## Ru-site Co at the [1-10] symmetric tilt Σ3 (112) grain boundary in CsCl-type RuAl, replacing Ru at the most compressed boundary site, coverage of one solute atom per 0.87 nm²
r²SCAN results
remark: not checked against measurements; the host has moments that may be an artifact
solute segregation energy, referenced to a substitutional site in bulk RuAl (negative values favour segregation): 0.14 eV

## Al substituting for Ru at the coincidence interface of RuAl(110) with Ti(0001), substituting on the most compressed Ru site, one antisite atom per 1.26 nm², matched at 10:18 surface cells, rotated by 5.3°, Ti strained by -2.2% and -4.2%
r²SCAN results
remark: not checked against measurements; an idealized interface, with no sites tried inside the Ti; a lower structure may exist; a lower, rearranged form isn't counted
solute segregation energy, referenced to a substitutional site in bulk RuAl (negative values favour segregation): 0.19 eV

## silicon on Ru sites in the RuAl(110) / Ti-terminated TiN(111) coincidence interface, substitution at the most open Ru site, coverage one solute per 1.64 nm², 13 and 21 surface cells matched, relative rotation 11.3°, TiN strained 1.7% and -1.2%
r²SCAN results
remark: not checked against measurements; an idealized interface, with no sites tried inside the TiN
solute segregation energy, referenced to a substitutional site in bulk RuAl (negative values favour segregation): 0.09 eV

## Ti substituting for Ru at the metastable form of the coincidence interface of RuAl(110) with O-terminated α-quartz SiO2(0001), A = 1.26 nm² per solute, coincidence lattice of 10:6 surface meshes, azimuthal rotation 0°, SiO2 strained by 1.1% and -1%
RPBE results
remark: not checked against measurements; an idealized interface, with no sites tried inside the SiO2; the partner has distorted; the clean interface may be only metastable; the host has moments that may be an artifact; the interface was relaxed in a higher electronic state
min E_seg vs. substitutional solute in bulk RuAl (E_seg < 0: segregation favored): -3.43 eV